Computed values

When Pt2CoNiAl4 in P4mm, No. 99 is calculated with AM05, the density of states N(E) averaged over approximately E_F ± 0.2 eV is 0.516 states/eV per atom.

We ran MS-B86bl on Ba2Au4GaGe3 in P-4m2, No. 115 (remark: doubtful: it includes the strain energy of another functional's geometry) and found that its ΔE_f is -0.60 eV per atom.

We ran HSE12 on ScO2 in C2/m (-1.2% biaxial strain in the (001) plane) and found that its conduction-band effective mass is 1.43 m0.

When Ti2SiAsTe2 in P-4m2, No. 115 is calculated with r2SCAN+D3(BJ), the density of states N(E) averaged over approximately E_F ± 0.2 eV is 0.326 states/eV per atom, the isotropic shear modulus μ (Hill approximation) is 38.45 GPa, the Young's modulus (Voigt–Reuss–Hill average) is 93.48 GPa, the second-order elastic constant C11 is 177.7 GPa, the second-order elastic constant C12 is 48.40 GPa and the second-order elastic constant C13 is 22.21 GPa.